Simulation summary

We ran GAM on an antimony atom occupying a phosphorus lattice site (SbP) in orthorhombic SrAuP in Immm (substituted fraction x = 1/8) (remark: doubtful) and found that its density of electronic states g(E) within roughly 0.4 eV on either side of the Fermi level is 0.134 states/eV per atom.